Calculated properties

compound; space group; case; method; vacuum work function [eV]; measured
Cr; Pm-3n, cubic; (001) surface plane, 10.7 Å slab; HSE06 hybrid DFT; 4.91; Cr (phase not stated): work function 4.5 eV (thermionic)
InZnZr2; -; (100)-oriented slab, approximately 11 Å in thickness, {110}-oriented in the parent tetragonal frame, tin in place of the outermost indium; optPBE-vdW; 4.01; -
IrRhNi2Al4; R-3m; (11-20) surface, 6.2 Å film; GGA-PBEsol; 4.91; -
HfZr2N; Immm; (100) surface, 9.9 Å film; GGA-PBEsol; 3.00; -
Ga3Zr5; I4/mcm, tetragonal; (101) surface plane, 7.2 Å slab; GGA-PBEsol; 3.76; -
Y2CoAg; P4/mmm; (110) surface, 9.5 Å film; GGA-PBEsol; 3.30; -
ordered CoSn0.5Ge0.5; P2_1/c, monoclinic; (010) surface plane, 9.4 Å slab; MS-B86bl; 4.25; -
Fe2Ir3Zn; P4/mmm, tetragonal; (101) surface plane, 5.2 Å slab; PBEsol+SOC; 4.83; -
Al5Co4Ni; P4/mmm, tetragonal; (110) surface plane, 4.0 Å slab; SG4; 4.75; -
CaNiRhSi2; I-4m2, tetragonal; (100) surface plane, 5.9 Å slab; r2SCAN meta-GGA; 4.04; -
Ru4Sc3V; P4/mmm, tetragonal; (110) surface plane, 8.8 Å slab; r2SCAN meta-GGA; 4.17; -
Ba2IrO4; I4/mmm, tetragonal; (100) surface plane, 10.0 Å slab; SCAN+rVV10; 3.24; -
Al2Mo3Ti3; R32, rhombohedral; (10-10) surface plane, 6.1 Å slab; r2SCAN+SOC; 3.97; -
Rh4Pd; Immm; (001) surface, 20.2 Å film; HSE06 hybrid DFT; 4.60; -
Ca2GaPd6; C2/m, monoclinic; (001) surface plane, 17.6 Å slab; DFT-LDA; 5.23; -
Mg3RhCu2; P-3m1; (10-10) surface, 11.4 Å film; BEEF-vdW; 3.84; -